DFT results

formula & system & functional & remark & 0 K thermochemical limit for the reaction [eV] \\
\hline
AsF$_{3}$⁻ + F dissociation channel of electron attachment to an isolated AsF$_{4}$ molecule & - & CCSD(T)//ωB97X-D3(BJ) & not checked against measurements & 0.94 \\
the gas-phase ion-pair formation e⁻ + BH2(NH2) → BH(NH2)⁺ + H⁻ + e⁻ & - & PBE0-D3(BJ)//ωB97X-D3(BJ) & not checked against measurements & 10.80 \\
the gas-phase dissociative ionization e⁻ + GeMe(OMe)3 → Ge(OMe)3 + CH3⁺ + 2 e⁻ & - & r2SCAN-D4//ωB97X-D3(BJ) & not checked against measurements & 13.25 \\
gas-phase dissociative electron attachment e⁻ + HfF2(NMe2)2 → HfF2(NMe2)⁻ + NMe2 & - & ωB97M-V//ωB97X-D3(BJ) & not checked against measurements & 3.31 \\
the gas-phase dissociative ionization e⁻ + Si(NEt2)(OMe)2 → Si(OMe)2⁺ + NEt2 + 2 e⁻ & - & r2SCAN-D4//ωB97X-D3(BJ) & not checked against measurements & 10.23 \\
e + SiF$_{2}$I → I + SiF$_{2}$+ + 2e (dissociative ionization, gas phase) & - & CCSD(T)//ωB97X-D3(BJ) & not checked against measurements & 11.83 \\
dissociative (e,2e) reaction of gas-phase TeO$_{2}$Br$_{2}$ leading to neutral TeO$_{2}$Br and the Br⁺ ion & - & CCSD(T)//ωB97X-D3(BJ) & not checked against measurements & 13.44 \\
the gas-phase dissociative ionization e⁻ + ZrOF → ZrO + F⁺ + 2 e⁻ & - & PBE0-D3(BJ)//ωB97X-D3(BJ) & not checked against measurements; a ground state's spin is unsure & 23.70 \\
gas-phase ion-pair formation e⁻ + MeNHNH2 → NH2NHCH2⁺ + H⁻ + e⁻ & parent molecule: methylhydrazine & ωB97M-V//ωB97X-D3(BJ) & not checked against measurements & 9.09 \\
the gas-phase dissociative electron attachment e⁻ + TeHI → TeI⁻ + H & - & ωB97M-V//ωB97X-D3(BJ) & not checked against measurements & 0.14 \\
gas-phase dissociative electron attachment e⁻ + Se(OH)(OMe) → Se(OMe) + OH⁻ & - & ωB97M-V//ωB97X-D3(BJ) & not checked against measurements & 1.14 \\
gas-phase dissociative electron attachment e⁻ + ZnMePh → ZnPh⁻ + CH3 & - & B2GP-PLYP-D3(BJ)//ωB97X-D3(BJ) & not checked against measurements & 1.95 \\